Simulation summary

NaHg2GaS4 (I-42m) was studied in LDA, where its theoretical smallest direct gap equals 0.813 eV. ZrBa2S2Te2 (No. 139) (-1.5% axial strain in the [001] direction) was studied in PBE0-1/3, where its theoretical smallest direct gap equals 1.681 eV. Within HSEsol, Ga2Ca2O5 (No. 46) ((001)-plane biaxial strain: +2%, cell clamped out of plane) is found to have a theoretical smallest direct gap of 3.470 eV. Within GGA-PBEsol, Sr2TeSeV4O16 (No. 12) (uniaxially strained by +1.5% along [100], zero transverse strain) is found to have a theoretical smallest direct gap of 1.728 eV.